DFT results

| formula | case | theory | remark | valence-band maximum (VBM) energy of HfSe2 aligned to the vacuum beneath the polar layer [eV] | conduction band offset of HfSe2 relative to the polar layer [eV] | HfSe2 CBM referenced to the vacuum level on the polar-layer side [eV] |
|---|---|---|---|---|---|---|
| 1L-HfSe2 on polar 1L-Al2Se3 (α-In2Se3 type) | commensurate 1×1 on 1×1 cell with the polar layer strained, its dipole moment away from HfSe2, contact on its octahedrally coordinated side | rev-vdW-DF2 | not checked against measurements | -3.883 | -0.268 | -3.418 |